DFT results

crystal & symmetry & case & functional & remark & result & observed \\
\hline
BiSb₃Se₄Te₂ & - & As_Te defect (next to 1 Bi and 5 Sb) in a sheet, substitution level 1/4 & hybrid DFT (HSE06) & doubtful & net spin moment of the cell 0.500 μB; largest spin moment on one atom 0.079 μB & - \\
Al₃Fe₄B₂ & #123 & Pt_Fe defect (14-fold site), substitution level 1/16 & DFT (r2SCAN) & - & substitution energy -0.57 eV & - \\
ordered Cd₀.₂₅Hg₀.₅Zn₀.₂₅Te & #115 & Hg_Zn (q = 0) defect, vs. pure elements, 32 atoms/cell & hybrid DFT (HSE06) & - & formation energy 0.64 eV & - \\
Pd₈Mo & #139 & - & revTPSS & - & calculated band gap 0.00 eV & - \\
Hf5Te4 & I4/m & Ag substituting for Hf (13-fold site), 1 in 15 & r2SCAN+SOC & doubtful: it includes the strain energy of another functional's geometry & substitution energy 1.52 eV & - \\
Ir₆MnTi₅ & #10 & - & DFT (PBEsol) & not the ground state & magnetic moment 0.28 μB per atom & - \\
KAs & #19 & V_K (q = 0) defect (5-fold site), 32-atom host supercell, K-rich regime & AM05 & doubtful: it includes the strain energy of another functional's geometry & formation energy 1.51 eV & - \\
CuPd₂CoFe₄ & #123 & - & DFT (PBEsol) & - & magnetic moment 1.62 μB per atom & - \\
WTa₂ZrC₄(1 0 0) surface & #119 & 4.5 Å thick layer & DFT (r2SCAN) & - & surface energy 1.52 J/m² & - \\
Au₂RhSc & #119 & - & DFT (PBEsol) & - & calculated band gap 0.00 eV & - \\
D022 Pd₃Nb & #139 & Ge_Pd defect (site 1 of 2), dopant: Ge, 3.7% & DFT (r2SCAN) & - & density of states within about 0.4 eV of the Fermi level 0.475 states/eV per atom & - \\
NiAs-type BaO & P63/mmc & - & hybrid DFT (HSE06) & - & calculated widest gap near the Fermi level 3.805 eV; calculated gap between filled and empty levels 3.805 eV & BaO (phase not stated): band gap 3.8 eV (123 to 303 K) \\
CuTi₅(1 0 0) surface & #65 & 8.0 Å thick layer & hybrid DFT (HSE06) & - & density of states within about 0.2 eV of the Fermi level 0.851 states/eV per atom & - \\
Rb2LiCrI6 & P-3m1 & (10-10) surface, 20.5 Å film & hybrid DFT (HSE06) & - & electron affinity 3.85 eV & - \\
tellurium tetraiodide (TeI₄) & #2 & Se_Te defect, substitution level 1/6 & rVV10 & - & substitution energy 0.78 eV & - \\
AgFrS(0 1 0) surface & #63 & 13.7 Å thick layer & DFT (LDA) & doubtful: it includes the strain energy of another functional's geometry & surface energy 0.36 J/m² & - \\
Ti₃Te₅ & #2 & V_Ti (q = 0) defect (site 3 of 4), 32-atom host supercell, Te-rich regime & hybrid DFT (HSE06) & doubtful: it includes the strain energy of another functional's geometry & formation energy 0.18 eV & - \\
ZrPdAg & I4mm & (110) surface, 7.4 Å film & r2SCAN+SOC & - & calculated band gap 0.00 eV & - \\
In₅ZnPd₆ & #12 & - & DFT (PBEsol) & doubtful: it relaxed to a cell whose proportions differ from the given one's by over 8% & volume 16.6 Å³ per atom & - \\
1T-vanadium(II) bromide & - & 2D form, thickness 1 layer & LAK & not the ground state & ionization energy 5.41 eV & - \\
Re₃UO₁₂ & #229 & - & DFT (r2SCAN) & - & formation energy -1.96 eV per atom & - \\
α-diniobium carbide(0 1 0) surface & #62 & 6.1 Å thick layer & DFT (PBEsol) & - & surface energy 3.39 J/m² & - \\
CaPS₃ & #148 & Caᵢ (q = 0) defect, calculated in a cell of 40 atoms & r2SCAN+D4 & doubtful: the moment doesn't fit the electron count, so bands are partly filled on this k-mesh & net spin moment of the cell 1.109 μB; largest spin moment on one atom 0.027 μB & - \\
CrRbSe₂ & #164 & I_Se defect, substitution level 1/18 & M05 & - & net spin moment of the cell 28 μB; largest spin moment on one atom 3.552 μB & - \\